Simulation summary

Calculations on AuGaSSe (space group Cm) with PBE+D3(BJ) yield a mean magnitude of the group velocity on the Fermi surface of 2.940 10⁵ m/s. With HSE06, we obtain for ordered AlSe0.5S0.5 (space group R3m) (at 1.5 GPa) a computed band gap of 1.78 eV. Calculations on NiB (space group Cmcm) with PBEsol yield a N(EF) of 0.280 states/eV per atom and a mean magnitude of the group velocity on the Fermi surface of 4.700 10⁵ m/s. Calculations on Fe4Co3Pd (space group Cmmm) with EAM (force field) yield a lowest optical phonon frequency at Γ (imaginary shown as negative) of 120.1 cm⁻¹.